G0W0@ωB97X-D3(BJ)//ωB97X-D3(BJ) predicts that gaseous SiH2ClI (name: chloroiodosilane) has a binding energy of occupied level 1 (counted from the highest, with levels of like energy grouped) of 10.3 eV, a binding energy of occupied level 2 (counted from the highest, with levels of like energy grouped) of 11.7 eV, a binding energy of occupied level 3 (counted from the highest, with levels of like energy grouped) of 12.1 eV, a binding energy of occupied level 4 (counted from the highest, with levels of like energy grouped) of 13.2 eV, a binding energy of occupied level 5 (counted from the highest, with levels of like energy grouped) of 14.2 eV and a binding energy of occupied level 6 (counted from the highest, with levels of like energy grouped) of 14.2 eV.
PBEsol on HSE06 geometries gives Pt on Zr's site in monoclinic ZrO2 [P21/c] (charge -1, spin 1/2, about C1 symmetry, nucleus: O with 1 Pt at 2.12 Å and 3 Zr at 2.16 to 2.31 Å, 2.12 Å from the atom with the most spin) (remark: this charge is never the stable one) an isotropic ¹⁷O hyperfine coupling a of -7.17 MHz, an axial ¹⁷O hyperfine coupling b (A∥ = a + 2b) of -2.56 MHz, a quadrupole coupling eQVzz/h of ¹⁷O of -4.10 MHz and a net spin on the atom (in its Voronoi cell) of 0.014 electrons.